Q: What does HSE06 give for AgMnBr₄ [C2/m]?
A: The computed energy band gap is 0.00 eV.